Calculated properties

Sn substituting for Ir at the Σ3 (111)[1-10] symmetric tilt grain boundary in CsCl-type IrAl, substituting on the most compressed Ir site, one solute atom per 0.62 nm² by r²SCAN (remark: not checked against measurements) → energy change on moving the solute from a substitutional site in bulk IrAl to the segregation site -1.69 eV